When WCoPtNi in Pmmm (on the lattice of FeCoPtNi) is calculated with DFT-PBEsol, the density of states within about 0.2 eV of the Fermi energy is 1.243 states/eV per atom and the maximum site-projected spin moment is 0.000 Bohr magnetons.
We ran DFT (r2SCAN) on In4Al2B2Sb3As5 in Amm2, no. 38 ([100]–[010] shear strain: +1.12%) and found that its ⟨dNN⟩ is 2.381 Å, its shortest bond length from Al to its first coordination sphere is 2.449 Å and its largest Al–ligand distance in the first coordination shell is 2.619 Å.